The band of the Ga-N stretch of NH2 bonded to Ga (mixed with the torsion of NH2 bonded to Ga; 11 modes per cell) on GaN(0001) with a full mixed monolayer on the first-layer Ga atoms (75% NH₂, 25% NH₃) (in-plane cell area of 1.0 nm²) was studied in DFT (PBEsol) (remark: the slab has an unscreened polarization field), where its avg. bond length (stretching bonds) equals 1.923 Å.

The band of the antisymmetric Ru-C stretch of CH2 bonded to C and Ru (mixed with the skeletal bend at C bonded to three C and Ru; torsion of CH3 bonded to C; 2 modes per cell) at the reacting site after the step Ru(dmbd)(CO)3 → Ru(dmbd)(CO)2* + CO* (dmbd = 2,3-dimethylbutadiene) on bare tungsten (110) substrate (in-plane cell area of 1.1 nm²) was studied in r2SCAN+rVV10 (remark: the product may have lower forms), where its avg. bond length (stretching bonds) equals 2.219 Å, its Cartesian force constant of the bonded pair projected onto the bond axis equals 3.6 eV/Å² and its fraction of the band's vibrational character from the assigned motion equals 24 %.

Within rev-vdW-DF2, the band of the O-H stretch of hydrogen-bonded OH bonded to Al and In (one mode per cell) at the reacting site after the step O-AlCl2* + H2O → O-AlCl(OH)* + HCl (earlier: AlCl3 monomer binds at O-H and loses Cl as HCl) on OH-terminated amorphous InGaZnO₄ (6.9 OH nm⁻²) (in-plane cell area of 1.2 nm²) (remark: one small patch, and a learned potential made the glass; the product may have lower forms) is found to have an avg. bond length (stretching bonds) of 1.000 Å.

Within DFT (PBEsol), the band of the antisymmetric C-H stretch of CH3 bonded to Si (6 modes per cell) at the reacting site before the step O-SiMe3* + Sn(NMe2)4 → O-Sn(NMe2)3* + SiMe3(NMe2) (earlier: SiMe3(NMe2) binds at O-H and loses NMe2 as HNMe2) on α-cristobalite SiO₂(101) surface with 4.9 single silanol groups per nm² (in-plane cell area of 1.6 nm²) is found to have an avg. bond length (stretching bonds) of 1.104 Å.

The band of the antisymmetric C-H stretch of CH3 bonded to N (4 modes per cell) at the reacting site after the step SiMe3(NMe2) → SiMe3* + NMe2* on bare Au(111) (1.2 nm² cell) was studied in r2SCAN+rVV10 (remark: the real surface's full reconstruction is left out; the product may have lower forms), where its avg. bond length (stretching bonds) equals 1.099 Å and its Cartesian force constant of the bonded pair projected onto the bond axis equals 27.7 eV/Å².

Within r2SCAN+rVV10, the band of the Si-H stretch of SiH bonded to three Si (one mode per cell) at the reacting site after the step Ge2H6(g) → Ge2H5* + H* (at neighbouring atoms of two dimers in one row (bare Si and bare Ge)) on bare Si(001)-2×1 (in-plane cell area of 2.4 nm²) (remark: the product may have lower forms) is found to have an avg. bond length (stretching bonds) of 1.495 Å and a Cartesian force constant of the bonded pair projected onto the bond axis of 15.8 eV/Å².

The band of the Rh-O stretch of O bonded to Mo and Rh (2 modes per cell) at the reacting site before the step MoO2Cl* → MoO2* + Cl* (earlier: MoO2Cl2 dissociates at its bond to Cl) on bare rhodium (111) substrate (in-plane cell area of 1.0 nm²) was studied in rev-vdW-DF2, where its avg. bond length (stretching bonds) equals 2.115 Å.

Within r2SCAN+rVV10, the band of the Mo-O stretch of O bonded to Mo and two Ti (mixed with the symmetric Mo-O stretch of O bonded to Mo and Ti; one mode per cell) at the reacting site after the step MoO2Cl* → MoO2* + Cl* (earlier: MoO2Cl2 dissociates at its bond to Cl) on bare anatase TiO₂(101) (in-plane cell area of 1.2 nm²) (remark: the product may have lower forms) is found to have an avg. bond length (stretching bonds) of 1.866 Å and a Cartesian force constant of the bonded pair projected onto the bond axis of 19.9 eV/Å².

The band of the O-H stretch of OH bonded to two Hf (one mode per cell) at the reacting site after the step O-H* + O-MoO2Cl* → (O)2MoO2* + HCl (earlier: MoO2Cl2 binds at O-H and loses Cl as HCl) on hydroxylated monoclinic HfO2(-111), with 2.3 terminal OH and 2.3 bridging OH per nm² (1.3 nm² cell) was studied in rev-vdW-DF2 (remark: other bonds also changed, which the equation doesn't show; the product may have lower forms), where its avg. bond length (stretching bonds) equals 0.970 Å.

The band of the Zr-O stretch of OH bonded to two Zr (mixed with the bend of OH bonded to two Zr; one mode per cell) at the reacting site after the step O-H* + MoO2Cl2 → O-MoO2Cl* + HCl on hydroxylated (001) surface of monoclinic ZrO₂ with 7.5 bridging OH groups per nm² (in-plane cell area of 1.1 nm²) was studied in r2SCAN+rVV10 (remark: the product may have lower forms), where its avg. bond length (stretching bonds) equals 2.151 Å and its Cartesian force constant of the bonded pair projected onto the bond axis equals 5.3 eV/Å².

Within DFT (PBEsol), the band of the Ru-O stretch of O bonded to two Ir and Ru (one mode per cell) at the reacting site after the step RuCp2 → Ru(C5H5)* + C5H5* on Ir(111), with a quarter layer of O in fcc hollows (2×2) (1.0 nm² cell) (remark: the product may have lower forms) is found to have an avg. bond length (stretching bonds) of 1.977 Å.

Within DFT (PBEsol), the band of the symmetric Co-N stretch of NH bonded to C and two Co (mixed with the motion of the slab's own bonds; one mode per cell) at the reacting site after the step aniline → NHPh* + H* (aniline dissociates at a bond to H) on bare Co(0001) (0.8 nm² cell) (remark: the product may have lower forms) is found to have an avg. bond length (stretching bonds) of 2.082 Å.

The band of the C-H stretch of CH bonded to two C and Mo (one mode per cell) at the reacting site after the step RuCp2 → Ru(C5H5)* + C5H5* on bare molybdenum (110) substrate (in-plane cell area of 1.1 nm²) was studied in rev-vdW-DF2 (remark: the product may have lower forms), where its avg. bond length (stretching bonds) equals 1.090 Å.

The band of the antisymmetric Al-F stretch of F bonded to two Al (one mode per cell) at the reacting site after the step MoF6 → MoF5* + F* on bare aluminum (111) substrate (in-plane cell area of 1.1 nm²) was studied in DFT (PBEsol) (remark: the product may have lower forms), where its avg. bond length (stretching bonds) equals 1.902 Å.

The band of the Mo-O stretch of O bonded to Mo and Si (mixed with the Si-O stretch of O bonded to Mo and Si; one mode per cell) at the reacting site after the step O-H* + MoO2Cl2 → O-MoO2Cl* + HCl on Si₀.₅Ge₀.₅(100) with every dimer's Si capped by OH and its Ge by H, the OH groups on alternate sides of the row (in-plane cell area of 1.2 nm²) was studied in rev-vdW-DF2 (remark: one random arrangement of the alloy; the product may have lower forms), where its avg. bond length (stretching bonds) equals 1.840 Å.

Within r2SCAN+rVV10, the band of the Si-N stretch of NH2 bonded to Si (mixed with the motion of the slab's own bonds; 3 modes per cell) at the reacting site after the step N-H* + SiMe3(NMe2) → N-SiMe2(NMe2)* + CH4 on (0001)-oriented β-Si₃N₄ with 6.0 NH₂ and 6.0 NH surface species per nm² (in-plane cell area of 1.5 nm²) (remark: the product may have lower forms) is found to have an avg. bond length (stretching bonds) of 1.727 Å, a Cartesian force constant of the bonded pair projected onto the bond axis of 20.3 eV/Å² and a fraction of the band's vibrational character from the assigned motion of 75 %.

Within r2SCAN+rVV10, the band of the C-H stretch of CH bonded to two C and Co (5 modes per cell) at the reacting site after the step CoCp(CO)2 → Co(C5H5)(CO)* + CO* on bare ruthenium (0001) substrate (in-plane cell area of 1.0 nm²) (remark: the product may have lower forms) is found to have an avg. bond length (stretching bonds) of 1.081 Å and a Cartesian force constant of the bonded pair projected onto the bond axis of 33.9 eV/Å².

Within r2SCAN+rVV10, the band of the O-H stretch of weakly hydrogen-bonded OH bonded to two Al (one mode per cell) at the reacting site after the step O-SiMe3* + TiCl4 → O-TiCl3* + SiMe3Cl (earlier: SiMe3(NMe2) binds at O-H and loses NMe2 as HNMe2) on hydroxylated alpha-Al₂O₃ (0001) carrying 15.3 × 10¹⁴ bridging OH/cm² (in-plane cell area of 1.4 nm²) (remark: the product may have lower forms) is found to have an avg. bond length (stretching bonds) of 0.968 Å, a Cartesian force constant of the bonded pair projected onto the bond axis of 46.2 eV/Å² and a H···Cl hydrogen bond distance of 2.39 Å.

Within r2SCAN+rVV10, the band of the antisymmetric N-H stretch of weakly hydrogen-bonded NH2 bonded to Al (2 modes per cell) at the reacting site before the step N-H* + N-Hf(NH2)3* → (N)2Hf(NH2)2* + NH3 (earlier: HfCl4 binds at N-H and loses Cl as HCl, then NH3 replaces the grafted group's Cl with NH2, releasing HCl (three times)) on AlN(10-10), with one NH2 on each top Al and one H on each top N (0.9 nm² cell) is found to have an avg. bond length (stretching bonds) of 1.013 Å, a Cartesian force constant of the bonded pair projected onto the bond axis of 41.5 eV/Å² and a H···N hydrogen bond distance of 2.29 Å.

The band of the Hf-Cl stretch of Cl bonded to Hf (mixed with the antisymmetric Zn-O stretch of O bonded to Hf and three Zn; one mode per cell) at the reacting site after the step HfCl4 → HfCl3* + Cl* on bare wurtzite-type ZnO(10-10) (in-plane cell area of 1.3 nm²) was studied in rev-vdW-DF2 (remark: the product may have lower forms), where its avg. bond length (stretching bonds) equals 2.330 Å.